DFT results

rigid-ion Morse (force field) gives GeSi2O6 (#5) (-1% strain applied along the [001] axis) an E_strained − E_unstrained of 0.319 meV/atom and an applied uniaxial stress (σ > 0 for tension) of -0.753 GPa.
PET-OMat-S+D3(BJ) (machine-learned potential) gives InGa3Se4 (P3m1) (-0.75% uniaxial strain along [11-20]) an E_strained − E_unstrained of 0.384 meV/atom and an applied uniaxial stress (σ > 0 for tension) of -0.612 GPa.
MACE-MPA-0 (machine-learned potential) predicts that RuMo (#187) (under biaxial strain of -3.6% in the (0001) plane) has an E_strained − E_unstrained of 58.92 meV/atom and an average in-plane stress (tensile positive) of -19.81 GPa.
SevenNet-0 (machine-learned potential) predicts that WTiC (#156) (under biaxial strain of -2% in the (10-10) plane) has an E_strained − E_unstrained of 13.33 meV/atom and an average in-plane stress (tensile positive) of -8.314 GPa.
CHGNet 0.3.0 (machine-learned potential) predicts that Fe2CoCu (P2/m) (+2.4% biaxial strain in the (001) plane) has an E_strained − E_unstrained of 9.142 meV/atom and an average in-plane stress (tensile positive) of 5.066 GPa.
DFT-PBEsol gives ZrTi3O8 (Cm) (+3% uniaxial strain along [100]) an E_strained − E_unstrained of 3.035 meV/atom and an applied uniaxial stress (σ > 0 for tension) of 2.806 GPa.
PET-OMat-S (machine-learned potential) gives orthorhombic Co2P ((100) plane strained biaxially by +2.4%, remaining dimensions unchanged) an E_strained − E_unstrained of 17.53 meV/atom and an average in-plane stress (tensile positive) of 10.27 GPa.
PET-OMat-S+D3(BJ) (machine-learned potential) gives ordered Hf0.5Zr0.5O2 (#115) (+0.8% strain applied along the [110] axis) an E_strained − E_unstrained of 0.930 meV/atom and an applied uniaxial stress (σ > 0 for tension) of 3.366 GPa.
MACE-MPA-0 (machine-learned potential) predicts that Ni3CoSi8 (#65) (-3% strain applied along the [001] axis) has an E_strained − E_unstrained of 6.286 meV/atom and an applied uniaxial stress (σ > 0 for tension) of -4.877 GPa.
DFT-PBEsol gives K2SbNbO6 (#123) ((001) plane strained biaxially by -2.4%, remaining dimensions unchanged) an E_strained − E_unstrained of 24.02 meV/atom and an average in-plane stress (tensile positive) of -12.76 GPa.
DFT-PBE gives AlGaNP (#156) (+3% strain applied along the [0001] axis) an E_strained − E_unstrained of 9.239 meV/atom and an applied uniaxial stress (σ > 0 for tension) of 6.241 GPa.
MACE-MPA-0 (machine-learned potential) predicts that VHfO4 (#26) (+0.5% strain applied along the [001] axis) has an E_strained − E_unstrained of 0.081 meV/atom and an applied uniaxial stress (σ > 0 for tension) of 0.277 GPa.